{"compound": "MgCd2Te3", "space_group": "No. 186", "method": "PET-OMAD-S+D3(BJ) (machine-learned potential)", "elastic modulus C44 [GPa]": 9.40, "isotropic Poisson ratio (VRH)": 0.380, "longitudinal wave velocity of the polycrystalline aggregate [km s⁻¹]": 3.265, "vt (polycrystal) [km s⁻¹]": 1.438, "Debye temperature from elastic constants [K]": 151.1}
{"compound": "bcc molybdenum", "method": "DFT (PBE)", "elastic modulus C44 [GPa]": 101.1, "isotropic Poisson ratio (VRH)": 0.302, "longitudinal wave velocity of the polycrystalline aggregate [km s⁻¹]": 6.453, "vt (polycrystal) [km s⁻¹]": 3.435, "Debye temperature from elastic constants [K]": 455.4, "experiment": "C44 110 GPa (bcc), Poisson's ratio 0.3 (bcc, 298 K), longitudinal speed of sound 6485 m/s (bcc, polycrystal), transverse speed of sound 3.49 km/s, Debye temperature 440 K (calorimetric, enriched isotope Mo-100, ac calorimetry)"}
{"compound": "SiGe", "space_group": "R-3m", "method": "PET-OMAD-S (machine-learned potential)", "elastic modulus C44 [GPa]": 40.28, "isotropic Poisson ratio (VRH)": 0.250, "theoretical Vickers hardness (Hv, empirical model) [GPa]": 6.885, "longitudinal wave velocity of the polycrystalline aggregate [km s⁻¹]": 5.892, "vt (polycrystal) [km s⁻¹]": 3.402, "Debye temperature from elastic constants [K]": 406.1}
{"compound": "Li4Ru3NiO8", "space_group": "R-3m", "method": "PET-OMat-S (machine-learned potential)", "elastic modulus C44 [GPa]": 38.47, "isotropic Poisson ratio (VRH)": 0.319, "longitudinal wave velocity of the polycrystalline aggregate [km s⁻¹]": 5.400, "vt (polycrystal) [km s⁻¹]": 2.786, "Debye temperature from elastic constants [K]": 441.7}
{"compound": "In2GaAsSb2", "space_group": "No. 156", "method": "DFT-LDA", "remark": "doubtful", "elastic modulus C44 [GPa]": 24.35, "isotropic Poisson ratio (VRH)": 0.289, "theoretical Vickers hardness (Hv, empirical model) [GPa]": 3.901, "longitudinal wave velocity of the polycrystalline aggregate [km s⁻¹]": 3.893, "vt (polycrystal) [km s⁻¹]": 2.119, "Debye temperature from elastic constants [K]": 227.2}
{"compound": "BaSnTe2", "space_group": "R-3m", "method": "MACE-MPA-0 (machine-learned potential)", "elastic modulus C44 [GPa]": 28.37}
{"compound": "Nb2Pt3Co3", "space_group": "P-4m2", "method": "MACE-MPA-0 (machine-learned potential)", "elastic modulus C44 [GPa]": 133.8, "isotropic Poisson ratio (VRH)": 0.307, "longitudinal wave velocity of the polycrystalline aggregate [km s⁻¹]": 5.434, "vt (polycrystal) [km s⁻¹]": 2.869, "Debye temperature from elastic constants [K]": 394.2}
{"compound": "TaTiRu3Co3", "space_group": "No. 99", "method": "PET-OMat-S (machine-learned potential)", "elastic modulus C44 [GPa]": 135.6, "isotropic Poisson ratio (VRH)": 0.316, "longitudinal wave velocity of the polycrystalline aggregate [km s⁻¹]": 5.570, "vt (polycrystal) [km s⁻¹]": 2.891, "Debye temperature from elastic constants [K]": 407.7}
{"compound": "IrCu2", "space_group": "I4/mmm", "method": "PET-OMat-S (machine-learned potential)", "elastic modulus C44 [GPa]": 106.5}
{"compound": "WSiC2", "space_group": "No. 186", "method": "SevenNet-0 (machine-learned potential)", "elastic modulus C44 [GPa]": 35.19, "isotropic Poisson ratio (VRH)": 0.391, "longitudinal wave velocity of the polycrystalline aggregate [km s⁻¹]": 5.984, "vt (polycrystal) [km s⁻¹]": 2.528, "Debye temperature from elastic constants [K]": 376.1}
{"compound": "bcc tantalum metal", "method": "PBE+D3(BJ)-ATM+SOC", "elastic modulus C44 [GPa]": 86.48, "experiment": "C44 81.8 GPa (single crystal, 298 K)"}
{"compound": "PtPdNi2", "space_group": "No. 139", "method": "EAM (force field)", "elastic modulus C44 [GPa]": 89.66, "isotropic Poisson ratio (VRH)": 0.372, "longitudinal wave velocity of the polycrystalline aggregate [km s⁻¹]": 4.485, "vt (polycrystal) [km s⁻¹]": 2.022, "Debye temperature from elastic constants [K]": 290.5}
{"compound": "CdHgSeTe", "space_group": "No. 156", "method": "PBE+D3(BJ)", "remark": "doubtful", "elastic modulus C44 [GPa]": 7.36, "isotropic Poisson ratio (VRH)": 0.416, "longitudinal wave velocity of the polycrystalline aggregate [km s⁻¹]": 2.920, "vt (polycrystal) [km s⁻¹]": 1.106, "Debye temperature from elastic constants [K]": 117.4}
{"compound": "Hf2CS2", "space_group": "I4/mmm", "method": "PBE+D3(BJ)", "elastic modulus C44 [GPa]": 9.57}
{"compound": "Hf2Ge2PI", "space_group": "P4mm", "system": "on the lattice of Hf2Si2PI", "method": "DFT (PBE)", "elastic modulus C44 [GPa]": 39.30}
{"compound": "Ge2Si3C3Sn2", "space_group": "No. 160", "method": "SevenNet-0 (machine-learned potential)", "elastic modulus C44 [GPa]": 0.75}
{"compound": "vanadium diboride (VB2)", "space_group": "No. 194", "method": "MACE-MPA-0 (machine-learned potential)", "elastic modulus C44 [GPa]": 197.6, "isotropic Poisson ratio (VRH)": 0.241, "longitudinal wave velocity of the polycrystalline aggregate [km s⁻¹]": 10.94, "vt (polycrystal) [km s⁻¹]": 6.386, "Debye temperature from elastic constants [K]": 1038, "experiment": "VB2 (P6/mmm): Debye temperature 693 K (calorimetric, low temperature, acoustic modes only convention, low-temperature heat capacity)"}
{"compound": "Rb2Cs2PI", "space_group": "No. 166", "method": "PET-MAD-S 1.6 (machine-learned potential)", "elastic modulus C44 [GPa]": 3.93, "isotropic Poisson ratio (VRH)": 0.332, "longitudinal wave velocity of the polycrystalline aggregate [km s⁻¹]": 2.007, "vt (polycrystal) [km s⁻¹]": 1.006, "Debye temperature from elastic constants [K]": 88.73}
{"compound": "Ta2MnFe", "space_group": "No. 123", "method": "PET-OMat-S (machine-learned potential)", "elastic modulus C44 [GPa]": 76.68, "isotropic Poisson ratio (VRH)": 0.324, "longitudinal wave velocity of the polycrystalline aggregate [km s⁻¹]": 4.902, "vt (polycrystal) [km s⁻¹]": 2.501, "Debye temperature from elastic constants [K]": 343.4}
{"compound": "MgCdZnTe3", "space_group": "No. 156", "method": "PET-OMAD-S (machine-learned potential)", "elastic modulus C44 [GPa]": 12.81, "isotropic Poisson ratio (VRH)": 0.334, "longitudinal wave velocity of the polycrystalline aggregate [km s⁻¹]": 3.432, "vt (polycrystal) [km s⁻¹]": 1.715, "Debye temperature from elastic constants [K]": 180.8}
{"compound": "In4TeSeS2", "space_group": "No. 156", "method": "DFT-LDA", "elastic modulus C44 [GPa]": 11.58, "isotropic Poisson ratio (VRH)": 0.279}
{"compound": "LiFeSb", "space_group": "No. 129", "method": "SevenNet-0 (machine-learned potential)", "elastic modulus C44 [GPa]": 12.89, "isotropic Poisson ratio (VRH)": 0.343, "longitudinal wave velocity of the polycrystalline aggregate [km s⁻¹]": 3.968, "vt (polycrystal) [km s⁻¹]": 1.940, "Debye temperature from elastic constants [K]": 253.9}
{"compound": "GePb4", "space_group": "R-3m", "method": "MACE-MPA-0 (machine-learned potential)", "elastic modulus C44 [GPa]": 5.54}
{"compound": "titanium monocarbide (TiC)", "space_group": "No. 225", "system": "fixed HfC cell", "method": "DFT (PBE)", "elastic modulus C44 [GPa]": 130.7, "isotropic Poisson ratio (VRH)": 0.130, "longitudinal wave velocity of the polycrystalline aggregate [km s⁻¹]": 7.254, "vt (polycrystal) [km s⁻¹]": 4.729, "Debye temperature from elastic constants [K]": 663.4, "experiment": "unstrained TiC (NaCl type, Fm-3m): Poisson's ratio 0.191 (293 K)"}